First-principles data

We ran transition-state theory on r2SCAN+rVV10 (no better than guessing on published processes) on the initial uptake of tricarbonyl(trimethylenemethane)ruthenium with no inhibitor on bare Ru(0001) versus bare amorphous Al2O3 (precursor at 10 Pa) (remark: this method missed its lab check on sticking probabilities; first steps on ideal surfaces, not a film's selectivity; one patch of a glass that a learned potential made; the limits are for a further step that takes 1 s or no time; this approach missed its lab check on selectivity; uptake on Ru(0001) may be too high) and found that its lower limit of log10 of the uptake rate on Ru(0001) over that on bare Al₂O₃ at 150 °C is 0.0, its lower limit of log10 of the uptake rate on Ru(0001) over that on bare Al₂O₃ at 250 °C is 0.3, its lower limit of log10 of the uptake rate on Ru(0001) over that on bare Al₂O₃ at 350 °C is 0.9, its upper estimate of the decadic logarithm of the uptake-rate ratio of Ru(0001) to unterminated Al₂O₃ at 150 °C is 4.6, its upper estimate of the decadic logarithm of the uptake-rate ratio of Ru(0001) to unterminated Al₂O₃ at 250 °C is 4.4 and its upper estimate of the decadic logarithm of the uptake-rate ratio of Ru(0001) to unterminated Al₂O₃ at 350 °C is 4.2.